Task: estimate the r2SCAN+rVV10//rev-vdW-DF2 result for the reaction Ru(CH2CHCHCH2)(PhEt)(g) + H2(g) → Ru(s) + PhEt(g) + 2 C2H4(g) (PhEt: ethylbenzene) (remark: this method missed its lab check, putting depositions too far uphill).
Answer: electronic reaction energy -0.80 eV, reaction free energy with each gas at 1 bar (200 °C) -1.75 eV, reaction free energy with each gas at 1 bar (300 °C) -1.97 eV and reaction free energy with each gas at 1 bar (400 °C) -2.18 eV

Q: What does RPBE//rev-vdW-DF2 give for the reaction Rh(C2H4)2(acac)(g) + 3 (CH3)2NNH2(g) → Rh(s) + 3 CH3NCH2(g) + 2 C2H4(g) + 3 HCN(g) + 2 CO(g) + 13/2 H2(g) (acac: acetylacetonate) (remark: this method missed its lab check, putting depositions too far uphill)?
A: The electronic reaction energy is 6.84 eV, the reaction free energy with each gas at 1 bar (200 °C) is -3.87 eV, the reaction free energy with each gas at 1 bar (300 °C) is -5.69 eV and the reaction free energy with each gas at 1 bar (400 °C) is -7.51 eV.

Q: What does rev-vdW-DF2 give for the reaction MoCl4(g) + 2 chd(g) → Mo(s) + 2 C6H6(g) + 4 HCl(g) (chd: 1,3-cyclohexadiene) (remark: this method missed its lab check, putting depositions too far uphill)?
A: The electronic reaction energy is 0.09 eV, the reaction free energy with each gas at 1 bar (200 °C) is -1.95 eV, the reaction free energy with each gas at 1 bar (300 °C) is -2.30 eV and the reaction free energy with each gas at 1 bar (400 °C) is -2.65 eV.